Q: What does LDA give for a perovskite (CaTiO₃)_8 cell with Ti occupying 1 of the Ca positions and 1 more left vacant (lowest arrangement found, stress-free, space group Pmm2, pseudocubic axes a ≤ b ≤ c) (remark: not checked against measurements; includes local shifts around the defects)?
A: The mean Ti polar displacement along the a axis is 0.000 Å, the site-averaged Ti polar displacement δ_b is 0.000 Å and the average polar displacement of Ti along c is 0.222 Å.

Task: estimate the PBEsol result for perovskite-type CaTiO₃ in which hafnium replaces 2 of the titanium atoms in 8 formula units (one quasi-random cell, stress-free, space group P21, pseudocubic axes a ≤ b ≤ c) (remark: not checked against measurements; includes local shifts around the defects).
Answer: mean Ti polar displacement along the a axis 0.000 Å, site-averaged Ti polar displacement δ_b 0.000 Å, average polar displacement of Ti along c 0.006 Å and ionic polarization P_ion (nominal charges) 0.1 μC cm⁻²

Task: estimate the r²SCAN+rVV10 result for rutile-type TiO₂ with 1 Hf substituted for Ti per 8 formula units ((110) film clamped to the lattice of RuO2, space group Cm, the ideal rutile cell's axes a ≤ b) (remark: not checked against measurements; functionals disagree on how polar it is; for one orientation of the dopants; its symmetry isn't settled; undoped rutile TiO2 comes out much too soft; includes local shifts around the defects).
Answer: mean Ti polar displacement along the a axis 0.012 Å, site-averaged Ti polar displacement δ_b 0.012 Å and average polar displacement of Ti along c 0.037 Å

Task: estimate the r²SCAN+rVV10 result for perovskite SrTiO3 with 1 Zr for Ti in 4 formula units ((001) film at +3% biaxial strain, space group P1, pseudocubic axes a ≤ b) (remark: not checked against measurements; for one orientation of the dopants; its symmetry isn't settled; omits the quantum motion that keeps real SrTiO3 non-polar; includes local shifts around the defects).
Answer: mean Ti polar displacement along the a axis 0.142 Å, site-averaged Ti polar displacement δ_b 0.142 Å and average polar displacement of Ti along c 0.006 Å

Task: estimate the PBEsol result for perovskite SrTiO3 with 1 La for Sr and 1 Al for Ti in 4 formula units (lowest arrangement found, (110) film at 0% biaxial strain, space group P1, pseudocubic axes a ≤ b) (remark: not checked against measurements; for one orientation of the dopants; omits the quantum motion that keeps real SrTiO3 non-polar; includes local shifts around the defects).
Answer: mean Ti polar displacement along the a axis 0.003 Å, site-averaged Ti polar displacement δ_b 0.025 Å and average polar displacement of Ti along c 0.006 Å

Task: estimate the LDA result for (Be, Ta) co-doped rutile TiO₂ with 1 Be and 2 Ta on Ti sites in 8 formula units (lowest arrangement found, stress-free, space group Cm, the ideal rutile cell's axes a ≤ b) (remark: not checked against measurements; the rutile cell is partly reconstructed; undoped rutile TiO2 comes out much too soft; includes local shifts around the defects).
Answer: mean Ti polar displacement along the a axis 0.035 Å, site-averaged Ti polar displacement δ_b 0.014 Å and average polar displacement of Ti along c 0.000 Å

Task: estimate the r²SCAN+rVV10 result for rutile TiO2 with 2 Al for Ti and 1 O vacancy in 16 formula units (lowest arrangement found, (100) film at -1% biaxial strain, space group Cm, the ideal rutile cell's axes) (remark: not checked against measurements; the rutile cell can't hold a distortion that may lower it; undoped rutile TiO2 comes out much too soft; includes local shifts around the defects).
Answer: mean Ti polar displacement along the a axis 0.035 Å, site-averaged Ti polar displacement δ_b 0.033 Å, average polar displacement of Ti along c 0.000 Å and ionic polarization P_ion (nominal charges) 7.7 μC cm⁻²

Task: estimate the r²SCAN+rVV10 result for BaTiO₃ crystallized in a perovskite lattice ((001) film clamped to the lattice of SrMoO3, space group Cm, pseudocubic axes a ≤ b) (remark: not checked against measurements).
Answer: mean Ti polar displacement along the a axis 0.059 Å, site-averaged Ti polar displacement δ_b 0.059 Å and average polar displacement of Ti along c 0.162 Å